{"formula": "anatase TiO2", "sg": "I41/amd", "case": "vanadium (V, which isn't a vacancy) on Ti's site, charge -1, spin 1, about C2v symmetry, nucleus: V with 6 O at 1.93 to 2.07 Å, part of the defect and with the most spin", "xc": "HSE", "remark": "not checked against measurements", "quadrupole coupling constant e²qQ/h for ⁵¹V [MHz]": 8.90, "nuclear quadrupole coupling asymmetry η": 0.15}